Calculated properties

At the hybrid DFT (HSE06) level, Cd substituting for Ag in Ca2Pd2Ag (space group C2/m) (1 in 6) shows a density of states N(E) averaged over approximately EF ± 0.4 eV of 0.291 states/eV per atom. According to optB88-vdW, N-site Cl (next to 3 Mo and 3 V) in V₃Mo₅N₈ (space group P-3m1, #164) (1 in every 16 substituted) has a density of states N(E) averaged over approximately EF ± 0.4 eV of 0.461 states/eV per atom.